formula	symmetry	system	functional	remark	Mo–C distance to the 3 nearest C neighbors [Å]	Mo–C stretching force constant for the 3 nearest C neighbors [eV/Å²]	d(Mo–C) for the 4th nearest C atom [Å]	bond-stretching force constant k between Mo and its 4th closest C atom [eV/Å²]
4H-SiC	P63mc	Mo on Si's site, 4H polytype, quasi-cubic (k) Si site, charge +1, 1 unpaired electron	r2SCAN meta-GGA	rough, as its electronic state depends on the k-points	1.99	14.1	2.01	12.6